First-principles data

Calculations on an O atom (bonded to 2 In, 1 Ga and 1 Zn; 2.42 Å from the defect) at interstitial H (charge +1; as a hydroxyl; nearest metals Zn at 2.3 Å, In at 2.5 Å, Zn at 2.6 Å, Ga at 2.6 Å and Zn at 2.8 Å) in amorphous InGaZnO4 with LAK on r²SCAN geometries (remark: such values missed their lab check; a learned potential made the glass) yield a ¹⁷O QCC (C_Q) of -2.12 MHz.